27R-carborundum, +2% uniaxial strain along [0001], other dimensions held / r2SCAN / average nearest-neighbor distance 1.891 Å / shortest bond length from Si to its first coordination sphere 1.890 Å / longest Si bond length in the first coordination shell 1.925 Å
Sr2CdBi2 [Cmc21], on the lattice of Sr2CdSb2 / HSE06 / average nearest-neighbor distance 3.088 Å / mean first-shell distance at the Bi site 3.230 Å
Cu5Sn2 [P4/mmm], on the lattice of Pt5Sn2 / r2SCAN / average nearest-neighbor distance 2.752 Å / mean first-shell distance at the Cu site 2.790 Å
NbWSe4 [P2/m], on the lattice of NbWS4 / rVV10 / average nearest-neighbor distance 2.569 Å / Se-site bond length averaged over the 3 nearest neighbours 2.577 Å
BaCaCu [P4/nmm], on the lattice of BaCaZn / r2SCAN / average nearest-neighbor distance 3.254 Å / Cu-site bond length averaged over the 12 nearest neighbours 3.508 Å
HfCo2Ga [Fm-3m], -3% uniaxial strain along [111], other dimensions held / r2SCAN / average nearest-neighbor distance 2.508 Å / shortest bond length from Co to its first coordination sphere 2.501 Å / longest Co bond length in the first coordination shell 2.588 Å
Na2HgCl3I [P1], on the lattice of Ag2HgCl3I / r2SCAN / average nearest-neighbor distance 2.591 Å / Na-site bond length averaged over the 4 nearest neighbours 2.747 Å
Hf4Cr [I4/m], on the lattice of Ta4Cr / PBEsol / average nearest-neighbor distance 2.617 Å / Hf-site bond length averaged over the 14 nearest neighbours 2.977 Å
Co2SnSi2 [P-3m1], on the lattice of Co2AlSi2 / r2SCAN / average nearest-neighbor distance 2.192 Å / Sn-site bond length averaged over the 6 nearest neighbours 2.387 Å
NiCuIn4 [P4/mmm], on the lattice of NiAgIn4 / r2SCAN / average nearest-neighbor distance 2.739 Å / Cu-site bond length averaged over the 8 nearest neighbours 2.803 Å
AgPt5 [P4/mmm], on the lattice of AgAl5 / r2SCAN / average nearest-neighbor distance 2.796 Å / Pt-site bond length averaged over the 12 nearest neighbours 2.826 Å
SnSi3 [P2/m], on the lattice of GeSi3 / r2SCAN / average nearest-neighbor distance 2.321 Å / Sn-site bond length averaged over the 4 nearest neighbours 2.485 Å
manganese monotelluride (MnTe) [P6_3mc], on the lattice of CdTe / HSE06 / average nearest-neighbor distance 2.840 Å / Mn-site bond length averaged over the 4 nearest neighbours 2.843 Å
ZrV2C2 [Immm], on the lattice of TiV2C2 / r2SCAN / average nearest-neighbor distance 2.014 Å / Zr-site bond length averaged over the 4 nearest neighbours 2.208 Å
LaCdAsO [P4/nmm], on the lattice of LaZnAsO / HSE06 / average nearest-neighbor distance 2.538 Å / Cd-site bond length averaged over the 8 nearest neighbours 2.804 Å
Hf2TaCN2 [I4mm], on the lattice of Hf2ZrCN2 / r2SCAN / average nearest-neighbor distance 2.249 Å / Ta-site bond length averaged over the 6 nearest neighbours 2.285 Å
InGa2 [I4/mmm], on the lattice of InSn2 / r2SCAN / average nearest-neighbor distance 3.055 Å / Ga-site bond length averaged over the 12 nearest neighbours 3.317 Å
Au4Al3 [I4/mmm], +1.8% shear strain between [110] and [001] / r2SCAN / average nearest-neighbor distance 2.617 Å / shortest bond length from Al to its first coordination sphere 2.588 Å / longest Al bond length in the first coordination shell 2.997 Å
Ba3SnO [Pm-3m], on the lattice of Sr3SnO / r2SCAN / average nearest-neighbor distance 2.786 Å / Ba-site bond length averaged over the 2 nearest neighbours 2.573 Å
GeSi7 [P-43m], +2.4% uniaxial strain along [111], other dimensions held / r2SCAN / average nearest-neighbor distance 2.374 Å / shortest bond length from Si to its first coordination sphere 2.370 Å / longest Si bond length in the first coordination shell 2.429 Å
Hf2PdAg [P4/mmm], on the lattice of Lu2PdAg / PBEsol / average nearest-neighbor distance 2.960 Å / Hf-site bond length averaged over the 14 nearest neighbours 3.184 Å
Nb2ZnGa5 [Cmmm], on the lattice of Hf2ZnGa5 / PBEsol / average nearest-neighbor distance 2.715 Å / Nb-site bond length averaged over the 12 nearest neighbours 2.869 Å
GaBrCl2 [P1], on the lattice of InBrCl2 / HSE06+D3 / average nearest-neighbor distance 2.449 Å / Ga-site bond length averaged over the 6 nearest neighbours 2.477 Å
MnP-type platinum monogermanide [Pnma], +1.5% biaxial strain in the (100) plane, other dimensions held / r2SCAN / average nearest-neighbor distance 2.488 Å / shortest bond length from Ge to its first coordination sphere 2.488 Å / longest Ge bond length in the first coordination shell 2.713 Å
MgCdHg2Se4 [Pm], on the lattice of MgCdHg2S4 / HSE06 / average nearest-neighbor distance 2.517 Å / Se-site bond length averaged over the 4 nearest neighbours 2.563 Å
Ir5Al4Ge [P4/mmm], +2% uniaxial strain along [110], other dimensions held / PBEsol / average nearest-neighbor distance 2.597 Å / shortest bond length from Al to its first coordination sphere 2.577 Å / longest Al bond length in the first coordination shell 3.265 Å
Ca2TiO4 [I4/mmm], on the lattice of Ca2SiO4 / HSE06 / average nearest-neighbor distance 1.936 Å / Ti-site bond length averaged over the 6 nearest neighbours 1.839 Å
Li3Ga [Fm-3m], on the lattice of Li3Au / r2SCAN / average nearest-neighbor distance 2.709 Å / Ga-site bond length averaged over the 8 nearest neighbours 2.709 Å
Mg3CdO4 [P4/mmm], on the lattice of Mg3ZnO4 / r2SCAN / average nearest-neighbor distance 2.021 Å / Cd-site bond length averaged over the 6 nearest neighbours 2.156 Å
NbCd3 [Pm-3m], on the lattice of NbIr3 / r2SCAN / average nearest-neighbor distance 2.757 Å / Cd-site bond length averaged over the 12 nearest neighbours 2.757 Å
InGa3P3Sb [Pm], +6.75% shear strain between [010] and [100] / HSE06 / average nearest-neighbor distance 2.422 Å / shortest bond length from Ga to its first coordination sphere 2.355 Å / longest Ga bond length in the first coordination shell 2.590 Å
In4BAs5 [R3m], on the lattice of In4BSb5 / r2SCAN / average nearest-neighbor distance 2.635 Å / mean first-shell distance at the As site 2.743 Å